Calculations on glassy SiON (39.3 at.% Si, 24.9 at.% O and 35.8 at.% N) with r2SCAN+rVV10 (remark: a learned potential made the glass) yield a gravimetric density of 2.794 g/cm^3, a Young modulus of 174 GPa, a mean number of nearest neighbours around a cation of 4.00, a mean nearest-neighbour bond distance of 1.704 Å and a formation energy relative to the pure elements of -1.70 eV per atom.
Calculations on amorphous Sb24Ge23.5Se52.5 with a learned potential yield a specific mass of 4.911 g/cm^3, a total atomic number density of 33.70 atoms/nm³ and a mean coordination number ⟨r⟩ of 2.856.
Calculations on a-Co-Nb (19 at.% Nb, balance Co) with r2SCAN meta-GGA (remark: a learned potential made the glass) yield a gravimetric density of 8.893 g/cm^3, a mean coordination of 12.6, a mean nearest-neighbour bond distance of 2.594 Å and a formation energy relative to the pure elements of 0.0846 eV per atom.
With r2SCAN+rVV10, we obtain for glassy tantalum bismuth titanium barium oxide (Ta₀.₅₈Bi₀.₁₉Ti₀.₁₆Ba₀.₀₇O₂.₁₂₅) (remark: a learned potential made the glass) a gravimetric density of 7.305 g/cm^3, a Young modulus of 78.9 GPa, a mean number of nearest neighbours around a cation of 5.90, a mean nearest-neighbour bond distance of 2.122 Å and a formation energy relative to the pure elements of -2.86 eV per atom.
Calculations on glassy Si-Mg-Al-O (cation ratio Si:Mg:Al = 79:13:8) with r2SCAN+rVV10 (remark: a learned potential made the glass) yield a gravimetric density of 2.452 g/cm^3, a Young modulus of 80.5 GPa, a mean number of nearest neighbours around a cation of 4.15, a mean nearest-neighbour bond distance of 1.701 Å and a formation energy relative to the pure elements of -2.98 eV per atom.
Calculations on glassy Se-Te-Ge-Sn (35 at.% Te, 20 at.% Ge and 6 at.% Sn, balance Se) with r2SCAN+rVV10 (remark: a learned potential made the glass) yield a gravimetric density of 4.942 g/cm^3, a Young modulus of 18.4 GPa, a mean coordination of 2.56, a mean nearest-neighbour bond distance of 2.555 Å and a formation energy relative to the pure elements of -0.101 eV per atom.
Calculations on amorphous W74B26 with r2SCAN meta-GGA (remark: a learned potential made the glass) yield a gravimetric density of 16.87 g/cm^3, a mean coordination of 11.9, a mean nearest-neighbour bond distance of 2.694 Å and a formation energy relative to the pure elements of 0.150 eV per atom.
Calculations on amorphous In74Mg26 oxide with r2SCAN+rVV10 (remark: a learned potential made the glass) yield a gravimetric density of 6.153 g/cm^3, a Young modulus of 111 GPa, a mean number of nearest neighbours around a cation of 5.41, a mean nearest-neighbour bond distance of 2.132 Å and a formation energy relative to the pure elements of -2.01 eV per atom.